bare W(110) versus amorphous Si3N4 with 4.3 NH2 and 4.3 NH per nm², initial uptake of tetrakis(dimethylamido)hafnium after the inhibitor 1-hexyne (100 Pa; a layer with a one-molecule gap in each cell wherever it stays), precursor pressure of 10 Pa by transition-state theory on optB88-vdW//r2SCAN+rVV10 (no better than guessing on published processes) (remark: r2SCAN+rVV10 missed its lab check on sticking probabilities; first steps on ideal surfaces, not a film's selectivity; one patch of a glass that a learned potential made; the slab has a lower form; this approach missed its lab check on selectivity; uptake on W(110) is rough) -> orders of magnitude by which uptake on W(110) is faster than on Si3N4 at 150 °C -20.9, orders of magnitude by which uptake on W(110) is faster than on Si3N4 at 250 °C -17.3, orders of magnitude by which uptake on W(110) is faster than on Si3N4 at 350 °C -14.6